## Ca₂PbSe₃SrTe in Pm
DFT (PBEsol) results
enthalpy of formation: -1.6 eV/atom